| formula | space group | method | result |
|---|---|---|---|
| RhCrCs2S4 | C2/c | r2SCAN+rVV10 | average Bader volume of Cs 36.0 Å^3; average Bader volume of Cr 10.0 Å^3; average Bader volume of Rh 19.0 Å^3; average Bader volume of S 29.9 Å^3 |
| MoNb4Ba7O20 | P3m1 | DFT (r2SCAN) | crystal density 5.84 g/cc |
| In2YbP2 | R-3m | DFT (r2SCAN) | electron occupation of the 3p subshell per phosphorus atom 3.8; band center ε_3p − EF of occupied P states -3.93 eV |
| SnRhLa | Pnma | DFT (r2SCAN) | L* value 73; a* value 1; b* (CIELAB color) -4; C* 5 |
| TiCr2MnSe6 | R3 | DFT (r2SCAN) | stiffness coefficient c15 -0.1 GPa |
| rhombohedral Cr2S3 | R-3 | DFT (r2SCAN) | electron effective mass 1.00 m₀ |
| Ga3Pt4ScLa2 | P-4m2 | DFT (r2SCAN) | electronic density of states N(EF) with SO coupling 0.58 per eV per atom |
| AlGaCa2 | P4/mmm | DFT (r2SCAN) | calculated energy band gap 0.0 eV |